Calculated properties

compound, system, theory, remark, shortest N-Ta distance from the solute [Å], Bader charge of the N solute [e], Voronoi volume of the N solute [Å³]
interstitial N at the coincidence interface of Si-terminated CoSi2(111) with bcc Ta(110), "most stable site, one solute atom per 1.22 nm², matched at 5:8 surface cells, rotated by 24.7°, Ta strained by 0.5% and -1.5%", r2SCAN meta-GGA, "an idealized interface, with no sites tried inside the Ta", 1.99, -1.72, 10.9